DFT results

compound	space group	case	functional	remark	result
SrCa4CdS6	C2/m	-	DFT-PBEsol	-	formation energy per atom -1.92 eV/atom
trigonal YScAu2Ge2	P3m1	+0.8% (0001) biaxial strain	DFT-PBEsol	without LO-TO splitting	highest-frequency Γ mode without LO–TO splitting 233 1/cm
monoclinic SrNb2S6	C2/m	-	DFT-PBEsol	-	hole effective mass m_h* harmonically averaged over directions 0.557 m_e; Voigt–Reuss–Hill shear modulus 14.31 GPa; E_Hill 38.28 GPa; ν_H 0.337; polycrystalline P-wave velocity 4.116 km/s
ScTiO	P4/nmm	-	LAK	-	average volume per atom 13.7 A^3/atom